Calculated properties

gas-phase reaction MnCp(CO)2(SMe2) → MnCp(CO)(SMe2) + CO by a collision-limit estimate on ωB97M(2)//PBE0-D3(BJ) (remark: not checked against measurements; far from the other functionals) -> log10 of an upper bound on the high-pressure rate constant in s⁻¹ at 200 °C -11.9, log10 of an upper bound on the high-pressure rate constant in s⁻¹ at 300 °C -6.5, log10 of an upper bound on the high-pressure rate constant in s⁻¹ at 400 °C -2.6
gas-phase reaction AlH2(OEt) → AlH(OEt) + H by a collision-limit estimate on PBE0-D3(BJ) (remark: not checked against measurements) -> log10 of an upper bound on the high-pressure rate constant in s⁻¹ at 200 °C -20.0, log10 of an upper bound on the high-pressure rate constant in s⁻¹ at 300 °C -13.6, log10 of an upper bound on the high-pressure rate constant in s⁻¹ at 400 °C -9.1
gas-phase reaction Ta(OtBu)5 → Ta(OtBu)4 + OtBu by a collision-limit estimate on ωB97M(2)//PBE0-D3(BJ) (remark: not checked against measurements) -> log10 of an upper bound on the high-pressure rate constant in s⁻¹ at 200 °C -24.9, log10 of an upper bound on the high-pressure rate constant in s⁻¹ at 300 °C -16.6, log10 of an upper bound on the high-pressure rate constant in s⁻¹ at 400 °C -10.9
gas-phase reaction TeMe(NHMe) → TeMe + NHMe by a collision-limit estimate on PBE0-D3(BJ) (remark: not checked against measurements; spin-orbit coupling is treated only roughly) -> log10 of an upper bound on the high-pressure rate constant in s⁻¹ at 200 °C -2.3, log10 of an upper bound on the high-pressure rate constant in s⁻¹ at 300 °C 1.3, log10 of an upper bound on the high-pressure rate constant in s⁻¹ at 400 °C 3.7
the gas-phase reaction Cr(nacnac)3 → Cr(nacnac)2 + nacnac, nacnac: N,N'-dimethyl-2,4-pentanediiminato by a collision-limit estimate on ωB97M(2)//PBE0-D3(BJ) (remark: not checked against measurements) -> log10 of an upper bound on the high-pressure rate constant in s⁻¹ at 200 °C -12.4, log10 of an upper bound on the high-pressure rate constant in s⁻¹ at 300 °C -6.2, log10 of an upper bound on the high-pressure rate constant in s⁻¹ at 400 °C -1.9
gas-phase reaction NbCl4(NHtBu) → NbCl4 + NHtBu by a collision-limit estimate on ωB97M(2)//PBE0-D3(BJ) (remark: not checked against measurements) -> log10 of an upper bound on the high-pressure rate constant in s⁻¹ at 200 °C -9.8, log10 of an upper bound on the high-pressure rate constant in s⁻¹ at 300 °C -4.6, log10 of an upper bound on the high-pressure rate constant in s⁻¹ at 400 °C -1.0
gas-phase reaction Te(NEt2)2 → Te(NEt2) + NEt2 by a collision-limit estimate on ωB97M(2)//PBE0-D3(BJ) (remark: not checked against measurements) -> log10 of an upper bound on the high-pressure rate constant in s⁻¹ at 200 °C 1.0, log10 of an upper bound on the high-pressure rate constant in s⁻¹ at 300 °C 4.4, log10 of an upper bound on the high-pressure rate constant in s⁻¹ at 400 °C 6.7
gas-phase reaction [Ga(OtBu)]2 → 2 Ga(OtBu) by a collision-limit estimate on PBE0-D3(BJ) (remark: not checked against measurements) -> log10 of an upper bound on the high-pressure rate constant in s⁻¹ at 200 °C 7.8, log10 of an upper bound on the high-pressure rate constant in s⁻¹ at 300 °C 9.9, log10 of an upper bound on the high-pressure rate constant in s⁻¹ at 400 °C 11.3
gas-phase reaction SeI2 → SeI + I by a collision-limit estimate on ωB97M-V//PBE0-D3(BJ) (remark: not checked against measurements; spin-orbit coupling is treated only roughly) -> log10 of an upper bound on the high-pressure rate constant in s⁻¹ at 200 °C 1.0, log10 of an upper bound on the high-pressure rate constant in s⁻¹ at 300 °C 3.6, log10 of an upper bound on the high-pressure rate constant in s⁻¹ at 400 °C 5.3
gas-phase reaction ZrCp2H2 → ZrCp2H + H by a collision-limit estimate on PBE0-D3(BJ) (remark: not checked against measurements) -> log10 of an upper bound on the high-pressure rate constant in s⁻¹ at 200 °C -13.2, log10 of an upper bound on the high-pressure rate constant in s⁻¹ at 300 °C -7.8, log10 of an upper bound on the high-pressure rate constant in s⁻¹ at 400 °C -4.1
the gas-phase reaction Si(iBu)(NMe2)3 → Si(NMe2)3 + iBu by a collision-limit estimate on CCSD(T)//PBE0-D3(BJ) (remark: not checked against measurements) -> log10 of an upper bound on the high-pressure rate constant in s⁻¹ at 200 °C -19.5, log10 of an upper bound on the high-pressure rate constant in s⁻¹ at 300 °C -12.3, log10 of an upper bound on the high-pressure rate constant in s⁻¹ at 400 °C -7.2
the gas-phase reaction In(MeCp)3 → In(MeCp)2 + MeCp by a collision-limit estimate on PBE0-D3(BJ) (remark: not checked against measurements; a species has a lower, rearranged form) -> log10 of an upper bound on the high-pressure rate constant in s⁻¹ at 200 °C -0.1, log10 of an upper bound on the high-pressure rate constant in s⁻¹ at 300 °C 3.7, log10 of an upper bound on the high-pressure rate constant in s⁻¹ at 400 °C 6.4
gas-phase reaction Pd(PMe3)3 → Pd(PMe3)2 + PMe3 by a collision-limit estimate on r2SCAN-D4//PBE0-D3(BJ) (remark: not checked against measurements) -> log10 of an upper bound on the high-pressure rate constant in s⁻¹ at 200 °C 7.8, log10 of an upper bound on the high-pressure rate constant in s⁻¹ at 300 °C 9.6, log10 of an upper bound on the high-pressure rate constant in s⁻¹ at 400 °C 10.8
gas-phase reaction Zr(SiCl3)Cl3 → ZrCl3 + SiCl3 by a collision-limit estimate on PBE0-D3(BJ) (remark: not checked against measurements) -> log10 of an upper bound on the high-pressure rate constant in s⁻¹ at 200 °C -6.5, log10 of an upper bound on the high-pressure rate constant in s⁻¹ at 300 °C -1.9, log10 of an upper bound on the high-pressure rate constant in s⁻¹ at 400 °C 1.3
gas-phase reaction SeCl2 → SeCl + Cl by a collision-limit estimate on ωB97M(2)//PBE0-D3(BJ) (remark: not checked against measurements) -> log10 of an upper bound on the high-pressure rate constant in s⁻¹ at 200 °C -10.8, log10 of an upper bound on the high-pressure rate constant in s⁻¹ at 300 °C -6.2, log10 of an upper bound on the high-pressure rate constant in s⁻¹ at 400 °C -2.9
gas-phase reaction WOCl4(thf) → WOCl4 + THF, thf: tetrahydrofuran by a collision-limit estimate on ωB97M(2)//PBE0-D3(BJ) (remark: not checked against measurements) -> log10 of an upper bound on the high-pressure rate constant in s⁻¹ at 200 °C 8.8, log10 of an upper bound on the high-pressure rate constant in s⁻¹ at 300 °C 10.5, log10 of an upper bound on the high-pressure rate constant in s⁻¹ at 400 °C 11.7